Bi5AuBa2 (I4mm); r2SCAN+rVV10; quadrupole coupling size (Au): 243 MHz; highest NQR line (Au): 121 MHz
Rb2Hg2PdBr4Cl4 (C2/m); r2SCAN+rVV10; quadrupole coupling size (Hg): 449 MHz; highest NQR line (Hg): 227 MHz
HgCeKCl6 (P-31c); r2SCAN+rVV10; field gradient Vzz (Hg): -1.03 ×10²¹ V/m²; field gradient's asymmetry (Hg): 0.00
β-calcium nitride, Co_Ca defect; r2SCAN with HSE06 band edges; zero phonon line (electron capture at charge +2): 1.04 eV; relaxation energy (electron capture at charge +2): 0.58 eV; mean phonon energy (electron capture at charge +2): 65 meV; lower bound on the Huang Rhys factor (electron capture at charge +2): 8.9; classical barrier to nonradiative capture (electron capture at charge +2): 0.09 eV